A Zn atom (bonded to 4 O at 1.91 to 2.16 Å) in a-InGaZnO4 cooled at a rate of 270 × 10¹² K/s (defect-free quenched configuration #5) was studied in LAK on r2SCAN geometries (remark: such values missed their lab check; a learned potential made the glass), where its zinc-67 quadrupolar coupling C_Q equals 19.0 MHz.